Computed values

PET-OMat-S (machine-learned potential) predicts that V_Ge^0 in GeO2 in I41/amd (30-atom cell, Ge-rich) has a defect formation energy of 10.61 eV.

PET-OMat-S (machine-learned potential) predicts that V_Mo^0 (next to 2 Mo, 1 S and 5 Te) in a sheet of Mo4SSeTe6 (24-atom cell, from the pure elements) has a defect formation energy of 1.75 eV.